First-principles data

Crystal & Case & Functional & Remark & Result \\
\hline
La_Ta substitutional defect in amorphous Ta$_{50}$C$_{25}$N$_{25}$ & avg. over sites & PBEsol on r2SCAN geometries & not checked against measurements; a learned potential made the glass; only 1 site gave a value; sites were chosen for an easy hop of the host's atom & E$_m$ (hop into adjacent Ta vacancy) 1.35 eV \\
La_Ta substitutional defect in amorphous TaC & avg. over sites & RPBE on r2SCAN geometries & not checked against measurements; a learned potential made the glass; only 1 site gave a value; sites were chosen for an easy hop of the host's atom & E$_m$ (hop into adjacent Ta vacancy) 0.68 eV; activation energy offset from tantalum self-diffusion by vacancy hopping (migration energy difference minus vacancy binding energy) -2.28 eV \\
Be_Ta substitutional defect in amorphous Ta$_{50}$C$_{25}$N$_{25}$ & avg. over sites & r2SCAN & not checked against measurements; a learned potential made the glass; only 2 sites gave a value; sites were chosen for an easy hop of the host's atom & E$_m$ (hop into adjacent Ta vacancy) 0.44 eV \\
Au on Ta's site in amorphous TaB2 & mean over sites & PBEsol on r2SCAN geometries & not checked against measurements; a learned potential made the glass; some hops end in hardly any well; sites were chosen for an easy hop of the host's atom & E$_m$ (hop into adjacent Ta vacancy) 0.37 eV \\
Pt on Ta's site in amorphous Ta39Al14N47 & mean over sites & r2SCAN & not checked against measurements; a learned potential made the glass; some hops don't start from their lowest state; sites were chosen for an easy hop of the host's atom & E$_m$ (hop into adjacent Ta vacancy) 1.16 eV \\